Calculated properties

amorphous InGaZnO4 (cooled at 270 K/ps), Zn atom (bonded to 4 O; 3.86 Å from the defect) at two interstitial H from a split H2 (charge 0; as one H on metal and a hydroxyl; the metals nearest to either H are Zn at 1.7 Å, In at 2.1 Å, Zn at 2.5 Å, Zn at 2.5 Å and In at 2.7 Å) / HSE06 on r2SCAN geometries (remark: such values missed their lab check; a learned potential made the glass) / C_Q(⁶⁷Zn) -26.8 MHz
amorphous indium-zinc oxide (1:2 In:Zn), Zn atom (bonded to 4 O; 3.58 Å from the defect) at an O vacancy (charge 0; the missing O was bonded to 2 In and 1 Zn; nearest metals Zn at 1.6 Å, In at 1.7 Å, In at 1.8 Å, In at 3.3 Å and Zn at 3.6 Å) / LAK on r2SCAN geometries (remark: such values missed their lab check; a learned potential made the glass) / C_Q(⁶⁷Zn) -18.2 MHz
amorphous In-Ga-Zn oxide (In:Ga:Zn = 1:1:2), Zn atom (bonded to 3 O and 1 H; to 4 O without the defect; 1.92 Å from the defect) at an O vacancy holding one H (charge +1; as H on metal; the missing O was bonded to 2 Ga and 1 Zn; nearest metals Ga at 1.8 Å, Zn at 2.2 Å, Ga at 2.9 Å, Zn at 3.1 Å and Zn at 3.2 Å) / r²SCAN (remark: such values missed their lab check; a learned potential made the glass; includes a lasting rearrangement of the glass; the sign means little, as η is near 1) / C_Q(⁶⁷Zn) 27.3 MHz / quadrupolar asymmetry 0.94
amorphous In-Ga-Zn oxide (In:Ga:Zn = 3:1:2), Zn atom (bonded to 5 O; 3.28 Å from the defect) at an O vacancy (charge +2; the missing O was bonded to 2 In and 1 Zn; nearest metals Zn at 2.2 Å, In at 2.6 Å, In at 2.6 Å, Zn at 2.9 Å and In at 3.1 Å) / LAK on r2SCAN geometries (remark: such values missed their lab check; a learned potential made the glass) / C_Q(⁶⁷Zn) 12.4 MHz
amorphous Ga-Zn oxide (Ga:Zn = 1:1), Zn atom (bonded to 4 O at 1.92 to 2.22 Å) (the higher in coupling of 2 such), defect-free, quenched sample 5 / HSE06 on r2SCAN geometries (remark: such values missed their lab check; a learned potential made the glass) / C_Q(⁶⁷Zn) 30.2 MHz
In-Ga-Zn oxide (amorphous, 4:2:3 metal atomic ratio), Zn atom (bonded to 4 O; 3.40 Å from the defect) at an O vacancy holding two H (charge 0; as two H on metals; the missing O was bonded to 1 In, 1 Ga and 2 Zn; nearest metals Ga at 1.6 Å, Zn at 1.9 Å, In at 2.5 Å, Zn at 2.7 Å and Zn at 3.4 Å) / HSE06 on r2SCAN geometries (remark: such values missed their lab check; a learned potential made the glass) / C_Q(⁶⁷Zn) 8.6 MHz
amorphous In-Ga-Zn oxide (In:Ga:Zn = 2:1:2), Zn atom (bonded to 4 O; 3.26 Å from the defect) at an O vacancy holding one H (charge +1; as H on metal; the missing O was bonded to 1 Ga and 3 Zn; nearest metals Zn at 2.0 Å, Zn at 2.2 Å, Ga at 2.3 Å, Zn at 2.7 Å and Zn at 3.3 Å) / HSE06 on r2SCAN geometries (remark: such values missed their lab check; a learned potential made the glass) / C_Q(⁶⁷Zn) -14.8 MHz
amorphous gallium-zinc oxide (2:1 Ga:Zn), Zn atom (bonded to 4 O; 3.25 Å from the defect) at interstitial H (charge +1; as a hydroxyl; nearest metals Ga at 2.5 Å, Zn at 2.6 Å, Ga at 3.2 Å, Zn at 3.3 Å and Ga at 3.3 Å) / r²SCAN (remark: such values missed their lab check; a learned potential made the glass; includes a lasting rearrangement of the glass; the sign means little, as η is near 1) / C_Q(⁶⁷Zn) 12.8 MHz / quadrupolar asymmetry 0.91
amorphous Ga-Zn oxide (Ga:Zn = 1:5), Zn atom (bonded to 3 O; 3.50 Å from the defect) at an O vacancy holding two H (charge +2; as one H on metal and a hydroxyl; the missing O was bonded to 1 Ga and 3 Zn; nearest metals Ga at 1.8 Å, Zn at 1.9 Å, Zn at 2.5 Å, Ga at 3.2 Å and Zn at 3.2 Å) / r²SCAN (remark: such values missed their lab check; a learned potential made the glass) / C_Q(⁶⁷Zn) 57.9 MHz / quadrupolar asymmetry 0.17
amorphous indium-zinc oxide (1:5 In:Zn), Zn atom (bonded to 4 O; 3.06 Å from the defect) at an O vacancy (charge +2; the missing O was bonded to 1 In and 3 Zn; nearest metals Zn at 2.4 Å, Zn at 2.5 Å, Zn at 2.7 Å, Zn at 3.1 Å and In at 3.1 Å) / r²SCAN (remark: such values missed their lab check; a learned potential made the glass; includes a lasting rearrangement of the glass) / C_Q(⁶⁷Zn) 25.7 MHz / quadrupolar asymmetry 0.41
amorphous indium-zinc oxide (2:1 In:Zn), Zn atom (neighbours O at 1.92, 1.94, 1.96 and 2.09 Å; nearest metal Zn at 2.97 Å; 2.47 Å from the defect) at interstitial H (charge +1; as a hydroxyl; nearest metals Zn at 2.4 Å, Zn at 2.5 Å, Zn at 2.5 Å, In at 2.8 Å and Zn at 2.9 Å) / r²SCAN (remark: such values missed their lab check; a learned potential made the glass) / C_Q(⁶⁷Zn) 22.3 MHz / quadrupolar asymmetry 0.41
In-Ga-Zn oxide (amorphous, 4:1:1 metal atomic ratio), Zn atom (bonded to 4 O; 2.66 Å from the defect) at interstitial H (charge -1; as H on metal; nearest metals Ga at 1.6 Å, Zn at 1.8 Å, In at 2.5 Å, Zn at 2.7 Å and Ga at 3.1 Å) / r²SCAN (remark: such values missed their lab check; a learned potential made the glass; usually not the lowest form at this charge; includes a lasting rearrangement of the glass) / C_Q(⁶⁷Zn) -20.2 MHz / quadrupolar asymmetry 0.42
amorphous indium-zinc oxide (1:3 In:Zn), Zn atom (bonded to 4 O; 2.36 Å from the defect) at interstitial H (charge -1; as a hydroxyl; nearest metals Zn at 2.4 Å, Zn at 2.9 Å, In at 2.9 Å, Zn at 2.9 Å and In at 3.0 Å) / LAK on r2SCAN geometries (remark: such values missed their lab check; a learned potential made the glass; it may ionize in a larger cell; metals trap two of the electrons, and in HSE06 such forms are almost never as stable as charge +1; includes a lasting rearrangement of the glass) / C_Q(⁶⁷Zn) 14.4 MHz
In-Ga-Zn oxide (amorphous, 1:1:4 metal atomic ratio), Zn atom (neighbours O at 1.91, 2.04 and 2.16 Å; H at 1.65 Å; nearest metal Zn at 2.76 Å; 1.65 Å from the defect) at an O vacancy with one H 2.1 Å away (charge -1; as H on metal; the missing O was bonded to 1 Ga and 2 Zn; the metals nearest to the vacant site are Ga at 1.5 Å, Zn at 1.6 Å, Zn at 1.9 Å, Ga at 3.3 Å and Zn at 3.4 Å) / r²SCAN (remark: such values missed their lab check; a learned potential made the glass; it may ionize in a larger cell; metals trap two of the electrons, and in HSE06 such forms are almost never as stable as charge +1) / C_Q(⁶⁷Zn) 29.0 MHz / quadrupolar asymmetry 0.31
In-Ga-Zn oxide (amorphous, 2:1:1 metal atomic ratio), Zn atom (neighbours O at 1.90, 1.92 and 2.15 Å; H at 1.70 Å; nearest metal In at 2.88 Å; 1.7 Å from the defect) at an O vacancy holding one H (charge -1; as H on metal; the missing O was bonded to 3 In and 1 Zn; nearest metals Zn at 1.7 Å, In at 1.9 Å, In at 2.0 Å, In at 2.4 Å and Ga at 3.7 Å) / HSE06 on r2SCAN geometries (remark: such values missed their lab check; a learned potential made the glass; it may ionize in a larger cell; metals trap two of the electrons, and in HSE06 such forms are almost never as stable as charge +1) / C_Q(⁶⁷Zn) 31.0 MHz / quadrupolar asymmetry 0.70
amorphous In-Ga-Zn oxide (In:Ga:Zn = 3:2:1), Zn atom (bonded to 4 O; 3.31 Å from the defect) at an O vacancy (charge 0; the missing O was bonded to 1 In, 2 Ga and 1 Zn; nearest metals In at 1.6 Å, Ga at 1.6 Å, Ga at 2.7 Å, Zn at 3.1 Å and Ga at 3.2 Å) / r²SCAN (remark: such values missed their lab check; a learned potential made the glass; the structure isn't a minimum in HSE06) / C_Q(⁶⁷Zn) 25.9 MHz / quadrupolar asymmetry 0.51